First-principles data

PBEsol ΔSCF on r²SCAN+rVV10 geometries predicts that a surface Ti atom (bonded to 6 O; 1.4 Å below the adsorbate-free surface's top heavy atom) beside the adsorbed product of the step O-H* + Ti(OEt)4 → O-Ti(OEt)3* + EtOH on hydroxylated anatase TiO2(001), with 4.7 terminal OH per nm² (coverage 0.78 per nm²) (remark: its lab check passed, but had no case like this; the real surface's full reconstruction is left out; the product may have lower forms; less sure for a transition metal in a compound) has a Ti 2p3/2 relative binding energy (substrate line set to zero) of -0.35 eV.

r²SCAN ΔSCF on r²SCAN+rVV10 geometries predicts that a surface Ti atom (bonded to 5 N, and to In of the adsorbate; 0.1 Å below the adsorbate-free surface's top heavy atom) beside the adsorbed product of the step InMe3 → InMe2* + Me* on bare TiN(100) (coverage 0.86 per nm²) (remark: its lab check passed, but had no case like this; the product may have lower forms) has a Ti 2p3/2 relative binding energy (substrate line set to zero) of 0.04 eV, a Ti 2p3/2 XPS shift due to initial-state effects, measured from the substrate's own peak of -0.03 eV and a Ti 2p3/2 XPS shift due to final-state effects, measured from the substrate's own peak of 0.07 eV.